{"compound": "diamond (C)", "system": "substitutional selenium impurity, charge +1, spin 1/2, about Cs symmetry, nucleus: C with 4 C at 1.52 to 1.57 Å, 2.45 Å from the atom with the most spin, mean of 2 alike", "method": "r2SCAN on HSE06 geometries", "remark": "in a test radical the isotropic part was over 25% off the all-electron value", "¹³C Fermi contact term a [MHz]": 48.8, "dipolar ¹³C hyperfine coupling constant T (A∥ = a_iso + 2T) [MHz]": 0.66}
{"compound": "4H-SiC", "system": "silicon on the carbon site complexed with nitrogen on the carbon site, 4H polytype, charge 0, spin 1/2, on the hexagonal site of C and the quasi-cubic site of C, about Cs symmetry, nucleus: C with 4 Si at 1.88 to 1.89 Å, 5.26 Å from the atom with the most spin", "method": "DD-PBE0 on HSE06 geometries", "remark": "this charge is never the stable one", "¹³C Fermi contact term a [MHz]": 19.2, "dipolar ¹³C hyperfine coupling constant T (A∥ = a_iso + 2T) [MHz]": 0.15, "Voronoi atomic spin population ρ [electrons]": 0.004}